Simulation summary

| Formula | System | Functional | Remark | ⁷¹Ga quadrupolar coupling constant C_Q [MHz] |
|---|---|---|---|---|
| a-Ga-Zn-O (cation ratio Ga:Zn = 2:1) | Ga atom (bonded to 5 O; 2.52 Å from the defect) at an O vacancy (charge +2; the missing O was bonded to 3 Ga; nearest metals Ga at 2.4 Å, Ga at 2.5 Å, Ga at 2.6 Å, Ga at 2.8 Å and Zn at 3.0 Å) | HSE06 on r2SCAN geometries | such values missed their lab check; a learned potential made the glass; includes a lasting rearrangement of the glass | 25.6 |